formula	symmetry	case	functional	result
rhombohedral bismuth antimonide	#160	(11-20) face, 8.9 Å thick layer	HSEsol	calculated smallest direct gap 0.587 eV
Al5Ga7C3	P1	-	SevenNet-l3i5 (machine-learned potential)	atomic volume 19.5 Å3/atom
Si5Ge3	P-43m	-	PET-OMAD-S (machine-learned potential)	atomic volume 20.9 Å3/atom
BaAl2Te4	I422	(100) surface, 4.2 Å film	PBE+D4	electron affinity χ 3.17 eV